{"compound": "amorphous InGaZnO4 of low density (5.53 g/cm³)", "system": "O atom (of a hydroxyl; neighbours Ga at 1.95 Å (which has 4 O), Zn at 2.07 Å (5 O), Zn at 2.36 Å (5 O); H at 0.968 Å; 0.97 Å from the defect) at interstitial H (charge +1; as a hydroxyl; nearest metals Ga at 2.3 Å, Zn at 2.6 Å, Zn at 2.9 Å, Zn at 3.6 Å and Zn at 3.6 Å)", "method": "r²SCAN", "remark": "such values missed their lab check; a learned potential made the glass; includes a lasting rearrangement of the glass", "quadrupole coupling C_Q of ¹⁷O [MHz]": -6.45, "field-gradient asymmetry η": 0.40}